First-principles data

| Formula | System | Method | Remark | Thermodynamic threshold energy at 0 K [eV] |
|---|---|---|---|---|
| gas-phase ion-pair formation e⁻ + Ru(CO)4(NCMe) → Ru(CO)3(NCMe)⁻ (rearranged) + CO⁺ + e⁻ | NCMe: acetonitrile | r2SCAN-D4//ωB97X-D3(BJ) | not checked against measurements | 13.83 |
| gas-phase dissociative ionization e⁻ + Y(OH)(OEt)2 → Y(OEt)2⁺ + OH + 2 e⁻ | - | CCSD(T)//ωB97X-D3(BJ) | not checked against measurements | 10.73 |
| the gas-phase ion-pair formation e⁻ + Nb(SiMe3)F4 → NbF4⁻ + SiMe3⁺ + e⁻ | - | PBE0-D3(BJ)//ωB97X-D3(BJ) | not checked against measurements | 6.82 |
| gas-phase dissociative ionization e⁻ + Si(NMe2)(OMe)2 → Si(OMe)2 + NMe2⁺ (rearranged) + 2 e⁻ | - | r2SCAN-D4//ωB97X-D3(BJ) | not checked against measurements | 7.99 |
| the gas-phase dissociative electron attachment e⁻ + SbMe2(NHtBu) → SbMe2⁻ + NHtBu | - | ωB97M-V//ωB97X-D3(BJ) | not checked against measurements | 1.71 |
| gas-phase ion-pair formation e⁻ + BCl2(Me-amd) → BCl2⁺ + Me-amd⁻ + e⁻ | Me-amd: N,N'-dimethylacetamidinato | CCSD(T)//ωB97X-D3(BJ) | not checked against measurements | 10.94 |
| gas-phase dissociative ionization e⁻ + GaMe3(py) → GaMe3 + pyridine⁺ + 2 e⁻ | py: pyridine | PBE0-D3(BJ)//ωB97X-D3(BJ) | not checked against measurements | 9.71 |
| gas-phase ion-pair formation e⁻ + LaCl3(NMe3) → LaCl3⁻ + NMe3⁺ + e⁻ | - | ωB97M-V//ωB97X-D3(BJ) | not checked against measurements | 7.87 |
| gas-phase ion-pair formation e⁻ + RuH(hfac)(CO)2 → Ru(hfac)(CO)2⁺ + H⁻ + e⁻ | hfac: hexafluoroacetylacetonato | B2GP-PLYP-D3(BJ)//ωB97X-D3(BJ) | not checked against measurements | 10.98 |
| gas-phase ion-pair formation e⁻ + PtMe2(PMe3) → PtMe(PMe3)⁺ + CH3⁻ + e⁻ | - | r2SCAN-D4//ωB97X-D3(BJ) | not checked against measurements | 8.34 |
| gas-phase ion-pair formation e⁻ + AlCl(NMe2)2 → AlCl(NMe2)⁻ + NMe2⁺ (rearranged) + e⁻ | - | ωB97M-V//ωB97X-D3(BJ) | not checked against measurements | 7.88 |
| gas-phase dissociative ionization e⁻ + As(iPr)3 → As(iPr)2 + iPr⁺ + 2 e⁻ | - | PBE0-D3(BJ)//ωB97X-D3(BJ) | not checked against measurements | 9.69 |
| the gas-phase dissociative electron attachment e⁻ + CoCp(chd) → Co(chd)⁻ + Cp | chd: 1,3-cyclohexadiene | ωB97M-V//ωB97X-D3(BJ) | not checked against measurements; the double hybrid and the other functionals disagree; a ground state's spin is unsure | 3.70 |
| the gas-phase dissociative ionization e⁻ + P(CF3)2 → P(CF3)⁺ (rearranged) + CF3 + 2 e⁻ | - | CCSD(T)//ωB97X-D3(BJ) | not checked against measurements | 11.05 |
| gas-phase dissociative electron attachment e⁻ + Fe(chd)(CO)3 → Fe(chd)(CO)2⁻ + CO | chd: 1,3-cyclohexadiene | PBE0-D3(BJ)//ωB97X-D3(BJ) | not checked against measurements; the double hybrid and the other functionals disagree | 0.30 |
| dissociative ionization of gaseous Mn(NH2)(CO)3 by electron impact to give Mn(CO)3 + NH2⁺ + 2 e⁻ | - | PBE0-D3(BJ)//ωB97X-D3(BJ) | not checked against measurements; the double hybrid and the other functionals disagree | 14.13 |
| gas-phase dissociative ionization e⁻ + Co(C2Me2)(CO)2(NO) → Co(CO)2(NO) + MeC≡CMe⁺ + 2 e⁻ | C2Me2: 2-butyne | r2SCAN-D4//ωB97X-D3(BJ) | not checked against measurements | 10.25 |
| the gas-phase dissociative ionization e⁻ + W(CO)5(py) → W(CO)4(py)⁺ + CO + 2 e⁻ | py: pyridine | r2SCAN-D4//ωB97X-D3(BJ) | not checked against measurements | 9.15 |
| the gas-phase dissociative ionization e⁻ + TiCl3(dmae) → TiCl3⁺ + dmae + 2 e⁻ | dmae: 2-dimethylaminoethoxo | ωB97M-V//ωB97X-D3(BJ) | not checked against measurements | 13.41 |
| gas-phase dissociative ionization e⁻ + YCl2(OtBu) → YCl2 + OtBu⁺ (rearranged) + 2 e⁻ | - | CCSD(T)//ωB97X-D3(BJ) | not checked against measurements | 11.24 |
| the gas-phase dissociative electron attachment e⁻ + VCl3(NiPr2) → VCl2(NiPr2)⁻ + Cl | - | B2GP-PLYP-D3(BJ)//ωB97X-D3(BJ) | not checked against measurements; spin-contaminated | 1.09 |
| the gas-phase dissociative electron attachment e⁻ + SbMe2(NEt2) → SbMe(NEt2) + CH3⁻ | - | B2GP-PLYP-D3(BJ)//ωB97X-D3(BJ) | not checked against measurements | 2.40 |
| the gas-phase dissociative ionization e⁻ + Ga(NMe2) → Ga + NMe2⁺ (rearranged) + 2 e⁻ | - | CCSD(T)//ωB97X-D3(BJ) | not checked against measurements | 8.92 |
| electron-attachment-induced dissociation of gaseous SbCl3(thf) into Cl and a loose complex of fragments with overall formula SbCl2(thf)⁻ | thf: tetrahydrofuran | ωB97M-V//ωB97X-D3(BJ) | not checked against measurements | 1.54 |
| the gas-phase ion-pair formation e⁻ + SiH(NMe2) → SiH⁻ + NMe2⁺ (rearranged) + e⁻ | - | r2SCAN-D4//ωB97X-D3(BJ) | not checked against measurements | 8.39 |
| gas-phase electron-impact dissociative ionization VCl3(NiPr2) + e⁻ → VCl2(NiPr2)⁺ (rearranged) + Cl + 2e⁻ | - | B2GP-PLYP-D3(BJ)//ωB97X-D3(BJ) | not checked against measurements; spin-contaminated; a ground state's spin is unsure; an electronic state is unsure | 11.11 |
| reaction TaF4(NCO)(g) + e⁻ → TaF3(NCO)⁺(g) + F(g) + 2e⁻ | - | CCSD(T)//ωB97X-D3(BJ) | not checked against measurements | 13.11 |
| gas-phase dissociative electron attachment e⁻ + S(NHMe)(NEtMe) → S(NHMe)⁻ + NEtMe | - | PBE0-D3(BJ)//ωB97X-D3(BJ) | not checked against measurements | 1.04 |
| gas-phase dissociative ionization e⁻ + ZnCl2(OMe2) → ZnCl2 + Me2O⁺ + 2 e⁻ | - | CCSD(T)//ωB97X-D3(BJ) | not checked against measurements | 10.74 |
| gas-phase dissociative ionization e⁻ + GeMe2(tBu) → GeMe(tBu) + CH3⁺ + 2 e⁻ | - | CCSD(T)//ωB97X-D3(BJ) | not checked against measurements | 11.95 |
| the gas-phase dissociative electron attachment e⁻ + Ni(CO)2(NCMe) → Ni(CO)(NCMe)⁻ (rearranged) + CO | NCMe: acetonitrile | PBE0-D3(BJ)//ωB97X-D3(BJ) | not checked against measurements; the double hybrid and the other functionals disagree | 0.76 |
| the gas-phase ion-pair formation e⁻ + Hdmamp → CH3C(CH2)(CH3)OH⁻ + NMe2⁺ (rearranged) + e⁻ | parent molecule: 1-dimethylamino-2-methyl-2-propanol | B2GP-PLYP-D3(BJ)//ωB97X-D3(BJ) | not checked against measurements | 8.46 |